DFT results

CdBi2PbO6 (space group R3) by BLYP => cell volume per atom 16.7 Å3/atom
CaRu2GeAs (space group I4mm) by HISS => calculated electronic band gap 0.00 eV
ZrRb2F4Cl2 (space group #12), in the Rb2TiF4Cl2 lattice by GGA-PBEsol (remark: without LO-TO splitting) => highest optical phonon frequency at Γ 560 1/cm
InTi5 (space group #189), +1% biaxial strain parallel to (0001) by r²SCAN (remark: without LO-TO splitting) => highest optical phonon frequency at Γ 250 1/cm